Calculated properties

Task: estimate the PBEsol+U+V (U and V by linear response) result for Fe(BF4)F (space group C2/c).
Answer: maximum local magnetic moment (PBEsol+U+V) 3.34 Bohr magnetons

Task: estimate the r2SCAN result for ordered Ba<sub>0.5</sub>Ca<sub>0.5</sub>TcO<sub>3</sub> (space group Pmc2<sub>1</sub>, No. 26).
Answer: net magnetic moment μ 0.00 μB per atom

Q: What does r2SCAN give for ScCoH<sub>6</sub> (space group C2/c, No. 15)?
A: The E<sub>f</sub> is -0.27 eV/atom.

Task: estimate the r2SCAN+D4 result for CdIBr (space group R3m, No. 160).
Answer: calculated bandgap 2.73 eV

Task: estimate the HSE06 result for TaVH<sub>2</sub>Se<sub>4</sub> (space group Pm, No. 6).
Answer: calculated bandgap 1.53 eV

Task: estimate the HSE06 result for CsBiCdTe<sub>3</sub> (space group Cmcm, No. 63).
Answer: calculated smallest direct gap 1.57 eV, ρ 5.89 g/cc and decomposition energy ΔE<sub>d</sub> (compound minus competing phases) -2 meV per atom

Task: estimate the r2SCAN result for Na<sub>3</sub>CuC<sub>4</sub> (space group R3m, No. 160).
Answer: E<sub>f</sub> 0.27 eV/atom

Task: estimate the r2SCANh result for ordered BaHf<sub>0.25</sub>Ti<sub>0.75</sub>O<sub>3</sub> (space group R3m, No. 160).
Answer: E<sub>f</sub> -3.49 eV/atom

Q: What does r2SCAN give for ordered Mg<sub>0.8</sub>Cd<sub>0.2</sub>Te (space group I-4, No. 82)?
A: The electronic part of the relative permittivity at the r²SCAN level is 5.37.

Experimentally, Cr3O4 (phase not stated) has a formation enthalpy of -1417.5 kJ/mol, or -2.0987 eV/atom (298 K).
Task: estimate the r2SCAN+U result for Cr<sub>3</sub>O<sub>4</sub> (space group P-1, No. 2).
Answer: E<sub>f</sub> -2.15 eV/atom

In experiments on SO3 (phase not stated), the density is 2.285 g/cm³ (195 K) and the cohesive energy is 1480.8 kJ/mol (enthalpy of atomisation at 298 K).
Q: What does r2SCAN+rVV10 give for SO<sub>3</sub> (space group Pna2<sub>1</sub>, No. 33)?
A: The ρ is 2.63 g/cc, the decomposition energy ΔE<sub>d</sub> (compound minus competing phases) is 18 meV per atom and the cohesive energy of the solid is 4.05 eV/atom.

Task: estimate the HSEsol result for Cs<sub>2</sub>AgI<sub>3</sub> (space group Pnma, No. 62).
Answer: calculated smallest direct gap 3.69 eV, calculated band gap including spin-orbit coupling 3.42 eV, ρ 4.62 g/cc and decomposition energy ΔE<sub>d</sub> (compound minus competing phases) -20 meV per atom